1. C22H12Se4 (P-1): rVV10 m_h* (harmonic average over directions) 2.125 m0, Voigt–Reuss–Hill shear modulus 5.33 GPa, Hill Young's modulus E_H 14.36 GPa, ν_VRH 0.347
2. cubic K2SnCl6: DFT-PBEsol (remark: doubtful) m_h* (harmonic average over directions) 1.340 m0
3. Th2NAsO (P1): DFT-r2SCAN m_h* (harmonic average over directions) 0.842 m0, energy difference ΔE with respect to the P3m1 ordered configuration -0.019 meV atom⁻¹
4. ordered Cd0.5Zn0.5S (P3m1), (0001)-plane biaxial strain: -1%: DFT-PBEsol m_h* (harmonic average over directions) 0.425 m0, strain energy 1.826 meV atom⁻¹, average of the two in-plane principal stresses (tension taken as positive) -1.155 GPa
5. Al5PSb4 (R3m), +1.5% biaxial strain in the (0001) plane, other dimensions held: OFR2 m_h* (harmonic average over directions) 0.209 m0
6. ordered Ga0.5Al0.5Te0.125Se0.875 (P3m1), (0001)-plane biaxial strain: +1.5%: r2SCAN+D3(BJ) m_h* (harmonic average over directions) 0.391 m0, strain energy 4.076 meV atom⁻¹, average of the two in-plane principal stresses (tension taken as positive) 1.725 GPa
7. C3H5Br5NNb (Pna21): rVV10 (remark: doubtful) m_h* (harmonic average over directions) 4.174 m0
8. α-O (C2/m): HSE06+D3 (remark: doubtful) m_h* (harmonic average over directions) 5.352 m0
9. ordered Cs0.5Na0.5Br (P4/nmm), cell parameters taken from CsAgBr2: mTASK m_h* (harmonic average over directions) 1.265 m0
10. MgCaSTe (Amm2): DFT-r2SCAN m_h* (harmonic average over directions) 0.389 m0
11. RbTaBr6 (R-3m), cell parameters taken from RbTaCl6: DFT (LDA) m_h* (harmonic average over directions) 1.162 m0
12. fcc Ar (Fm-3m): SCAN (remark: doubtful) m_h* (harmonic average over directions) 3.502 m0
13. Be2HgZn2Se5 (R3m), uniaxial [11-20] strain of +0.75%: DFT-PBEsol m_h* (harmonic average over directions) 0.360 m0, strain energy 0.251 meV atom⁻¹, tension-positive uniaxial stress 0.543 GPa
14. LiAgIn2Se4 (I-4): DFT-r2SCAN m_h* (harmonic average over directions) 0.452 m0
15. ordered As2S1.5Te1.5, 2D slab, isotropic in-plane strain of -1.5%: DFT-PBEsol m_h* (harmonic average over directions) 0.268 m0, strain energy 2.679 meV atom⁻¹, average in-plane stress σ_2D (+ tensile, − compressive) -1.121 N/m
16. C3H3BrN2O3 (P21/m): r2SCAN+D4 m_h* (harmonic average over directions) 2.805 m0
17. MgAg2HfSe4 (I-4): DFT-PBEsol m_h* (harmonic average over directions) 1.054 m0, Voigt–Reuss–Hill shear modulus 9.69 GPa, Hill Young's modulus E_H 27.41 GPa, C11 62.75 GPa, C12 47.17 GPa
18. ordered W0.5Mo0.5S1.5Se0.5, 2D slab, uniaxial strain of +2% in the sheet plane, transverse to the shortest primitive vector, no Poisson relaxation: DFT-r2SCAN m_h* (harmonic average over directions) 2.201 m0, strain energy 5.022 meV atom⁻¹, uniaxial stress (tension positive) 2.641 N/m
19. PNO2Cl6 (C2/m): rev-vdW-DF2 (remark: doubtful) m_h* (harmonic average over directions) 2.478 m0
20. Zn4HfGeO8 (C2/m): DFT-PBEsol m_h* (harmonic average over directions) 1.905 m0, median energy of optical transitions 8.539 eV
21. C7H8O2Te (P-1): HISS+SOC (remark: doubtful) m_h* (harmonic average over directions) 1.961 m0
22. AsF3 (P63/mmc): TASK m_h* (harmonic average over directions) 1.343 m0
23. Ba3Be3As2PH3 (R3): DFT-r2SCAN (remark: doubtful: two programs disagree under PBEsol) m_h* (harmonic average over directions) 1.287 m0
24. C10H24Cu2N4O8 (P-1), under 0.5 GPa pressure: r2SCAN+D3(BJ) (remark: not the ground state; doubtful: two programs disagree under rVV10) m_h* (harmonic average over directions) 3.180 m0
25. ordered K0.5Li0.5NbS3 (R3), +3% biaxial strain parallel to (10-10), zero out-of-plane strain: GLLB-SC m_h* (harmonic average over directions) 0.912 m0
26. C10H8BrNO2S (P-1): r2SCAN+D3(BJ) (remark: doubtful) m_h* (harmonic average over directions) 2.720 m0
27. CdCO3 (R-3c), cell parameters taken from ZnCO3: DFT-PBEsol m_h* (harmonic average over directions) 1.401 m0
28. LiCoC4O4 (I-4m2): DFT-r2SCAN m_h* (harmonic average over directions) 2.618 m0
29. K2PtCl6 (P4/mnc): DFT-PBEsol m_h* (harmonic average over directions) 2.617 m0
30. ordered Si0.5Ge0.5O2 (I-4), shear strain of +3.6% between the [100] and [001] directions: DFT-r2SCAN (remark: doubtful: two programs disagree under PBEsol) m_h* (harmonic average over directions) 4.368 m0
31. C6H6Se4 (P21): r2SCAN+D3(BJ) (remark: doubtful) m_h* (harmonic average over directions) 1.777 m0
32. YCuSTe (P21/c), +0.75% shear strain between [010] and [100]: DFT-PBEsol m_h* (harmonic average over directions) 0.422 m0, strain energy 0.144 meV atom⁻¹, shear component of the stress tensor 0.297 GPa